Relaxed structures from a DFT study of a regular Ga-O bond near the interface of SiO2 on the polar faces of GaN

They can include metastable forms and reference structures, such as a clean host or a free molecule. Learned potentials proposed many of the starting structures, and made any amorphous part.

A reaction's end (Ga79H8N75O73Si33), relaxed in HSE06:
268
Lattice="11.4786 0 0 -0.4415 11.4701 0 0.483 -0.349 25.1699" pbc="T T T"
N 2.323 8.872 0.444
N 8.477 7.229 0.517
N 4.617 11.144 0.617
N 9.405 4.207 0.708
N 6.27 4.904 0.749
N 3.246 5.757 0.724
N 0.139 6.502 0.734
N 5.431 8.041 0.699
N 10.732 9.59 0.834
N 1.914 0.484 0.857
N 10.336 1.212 0.914
N 7.223 1.95 0.906
N 1.034 3.492 0.859
N 7.742 10.381 0.86
N 4.138 2.745 0.971
Ga 4.094 9.377 1.226
Ga 8.036 5.455 1.271
Ga 1.904 7.087 1.272
Ga 10.277 7.762 1.264
Ga 7.22 8.574 1.335
Ga 1.052 10.113 1.325
Ga 6.781 0.141 1.401
Ga 3.743 0.908 1.364
Ga 9.002 2.457 1.446
Ga 2.79 4.018 1.441
Ga 11.145 4.761 1.375
Ga 5.023 6.227 1.375
Ga 0.587 1.727 1.505
Ga 5.907 3.21 1.532
Ga 9.479 10.914 1.503
N 1.93 7.073 3.25
N 4.123 9.343 3.224
N 3.711 0.913 3.337
N 11.176 4.747 3.329
N 8.093 5.518 3.26
N 5.022 6.281 3.314
N 10.281 7.802 3.251
N 7.223 8.561 3.286
N 1.051 10.094 3.285
N 6.787 0.145 3.358
N 0.613 1.701 3.422
N 8.987 2.461 3.394
N 5.907 3.214 3.442
N 2.8 4.002 3.372
N 9.45 10.87 3.424
Ga 3.25 5.798 3.943
Ga 0.152 6.548 3.903
Ga 8.539 7.282 3.941
Ga 5.447 8.075 3.923
Ga 2.38 8.841 3.931
Ga 1.942 0.402 3.967
Ga 10.322 1.193 4.033
Ga 7.231 1.925 4.022
Ga 4.122 2.703 3.999
Ga 1.032 3.497 3.999
Ga 9.405 4.259 3.974
Ga 6.351 5.021 3.983
Ga 10.773 9.567 3.957
Ga 7.673 10.339 3.982
Ga 4.578 11.103 3.964
N 1.935 0.404 5.916
N 4.13 2.714 5.943
N 1.04 3.484 5.927
N 9.409 4.254 5.925
N 6.35 5.023 5.928
N 3.272 5.794 5.885
N 0.167 6.548 5.871
N 8.546 7.291 5.904
N 5.47 8.073 5.893
N 2.392 8.852 5.891
N 10.785 9.583 5.911
N 7.685 10.343 5.938
N 4.59 11.109 5.925
N 10.33 1.183 5.975
N 7.231 1.937 5.958
Ga 3.693 0.916 6.545
Ga 2.803 4.019 6.53
Ga 11.187 4.757 6.521
Ga 1.947 7.063 6.499
Ga 10.31 7.812 6.534
Ga 6.802 0.149 6.567
Ga 0.635 1.692 6.573
Ga 8.997 2.46 6.574
Ga 5.91 3.235 6.555
Ga 8.099 5.523 6.601
Ga 5.03 6.294 6.562
Ga 7.233 8.565 6.569
Ga 4.155 9.33 6.569
Ga 1.06 10.105 6.574
Ga 9.461 10.851 6.571
N 1.973 7.071 8.428
N 6.819 0.155 8.52
N 3.693 0.924 8.486
N 0.662 1.694 8.521
N 9.002 2.443 8.514
N 5.915 3.241 8.502
N 2.794 4.041 8.455
N 11.182 4.747 8.454
N 5.049 6.292 8.522
N 10.305 7.816 8.486
N 7.25 8.57 8.535
N 4.178 9.329 8.544
N 1.069 10.113 8.547
N 9.487 10.845 8.53
N 8.089 5.516 8.57
Ga 4.108 2.749 9.034
Ga 0.203 6.541 8.993
Ga 10.369 1.188 9.121
Ga 7.226 1.956 9.143
Ga 1.047 3.505 9.133
Ga 9.435 4.226 9.143
Ga 3.271 5.798 9.148
Ga 2.385 8.82 9.137
Ga 4.594 11.156 9.099
Ga 1.96 0.425 9.233
Ga 6.313 5 9.239
Ga 8.561 7.296 9.199
Ga 5.513 8.04 9.2
Ga 10.802 9.558 9.19
Ga 7.715 10.355 9.164
N 4.055 2.783 10.913
N 0.26 6.556 10.863
N 10.406 1.177 11.038
N 7.198 1.96 11.1
N 1.008 3.545 11.07
N 9.424 4.188 11.09
N 3.291 5.817 11.064
N 2.44 8.828 11.103
N 7.775 10.373 11.115
N 4.592 11.178 11.06
N 2.002 0.425 11.245
N 8.557 7.278 11.187
N 5.538 8.067 11.224
N 10.844 9.495 11.216
N 6.261 4.975 11.257
Ga 4.203 9.378 11.449
Ga 11.181 4.861 11.586
Ga 9.567 10.875 11.637
Ga 6.836 0.166 11.709
Ga 3.797 1.067 11.697
Ga 9.015 2.384 11.69
Ga 5.772 3.129 11.701
Ga 2.784 4.047 11.726
Ga 10.395 7.616 11.651
Ga 0.638 1.77 11.84
Ga 8.074 5.444 11.758
Ga 1.945 7.018 11.758
Ga 7.311 8.627 11.896
Ga 1.153 10.066 11.858
Ga 4.948 6.294 11.96
O 10.671 5.997 13.076
O 4.876 2.023 13.172
H 2.808 3.985 13.256
H 1.698 6.926 13.264
O 8.89 1.741 13.399
H 0.66 1.921 13.38
O 6.065 11.158 13.398
O 8.207 5.265 13.547
O 10.125 11.204 13.522
O 7.42 8.928 13.704
O 1.205 9.752 13.679
O 4.698 6.429 13.784
H 10.795 10.635 13.942
Si 9.627 5.516 14.238
Si 6.879 10.263 14.45
Si 9.57 0.774 14.452
Si 4.893 2.376 14.777
O 6.004 3.575 14.874
O 10.104 4.151 14.947
O 2.988 8.053 14.938
Si 2.192 9.461 14.934
O 3.323 10.633 14.935
Si 3.807 6.656 15.112
O 8.118 11.158 15.066
O 3.447 2.876 15.294
O 2.72 5.435 15.294
O 9.603 6.737 15.305
O 10.465 1.573 15.521
O 5.327 1.113 15.681
O 0.916 3.396 15.737
O 5.813 10.056 15.661
Si 10.824 3.114 15.948
Si 2.423 3.967 15.915
Si 4.539 11.018 15.946
O 7.301 5.789 16.009
Si 6.704 4.269 16.16
O 1.353 9.56 16.293
Si 8.462 6.868 16.431
O 4.664 6.742 16.532
O 7.823 3.249 16.709
O 8.109 8.442 16.651
O 10.357 9.868 16.858
O 5.543 4.409 17.282
O 10.26 3.277 17.477
O 2.594 4.073 17.496
Si 0.348 9.581 17.525
Si 8.885 9.595 17.498
O 4.07 10.799 17.473
O 7.927 10.874 17.715
Si 5.18 5.894 17.841
O 9.034 6.397 17.867
Si 8.73 3.141 18.055
O 0.413 8.153 18.301
O 0.77 10.784 18.538
O 6.52 6.378 18.671
O 8.467 1.75 18.815
Si 2.665 4.824 18.904
O 3.991 5.763 18.923
Si 4.743 -0.194 19.002
Si 7.874 0.261 19.008
O 9.282 9.163 19.011
O 6.285 0.244 19.146
O 8.268 4.301 19.098
O 1.374 5.771 19.143
Si 8.049 5.912 19.06
O 3.871 1.147 19.259
Si 0.905 7.26 19.567
O 2.768 3.619 19.957
O 3.897 10.036 19.985
Si 1.081 -0.18 20.083
O 2.193 7.986 20.212
O 1.569 1.341 20.344
Si 3.034 2.07 20.301
O 8.027 11.029 20.348
O 8.524 6.571 20.448
Si 9.323 10.072 20.36
O 10.573 11.085 20.49
O 11.154 7.093 20.626
Si 2.77 9.322 20.919
O 1.542 10.365 21.042
Si 9.696 7.326 21.278
O 9.395 8.909 21.46
O 3.925 2.176 21.644
O 5.348 0.055 22.345
O 3.208 8.893 22.426
Si 4.824 1.497 22.789
O 9.619 6.746 22.808
O 5.715 8.984 23.424
O 6.038 2.273 23.537
O 4.946 4.519 23.5
O 11.07 4.625 23.548
O 1.122 7.667 23.545
O 9.816 2.251 23.623
O 8.379 4.42 23.648
O 2.35 5.065 23.573
O 1.139 1.187 23.746
O 6.975 6.584 23.669
O 7.805 -0.234 23.82
O 4.28 6.943 23.823
Si 2.31 8.704 23.785
Ga 5.617 10.728 23.787
O 9.922 10.663 23.839
Ga 0.785 5.912 23.945
O 8.319 8.652 23.852
O 1.706 10.219 23.876
O 3.71 1.073 23.955
Ga 6.617 4.021 23.964
Si 8.528 7.066 23.953
Ga 10.873 0.903 24.111
Si 9.812 3.787 24.055
Si 3.798 5.409 24.1
Si 5.744 7.585 24.102
Si 2.34 0.295 24.272
Si 8.46 10.184 24.263
H 1.526 3.09 25.007
H 11.159 9.359 24.989
H 7.683 1.562 25.052
H 4.698 2.408 25.127
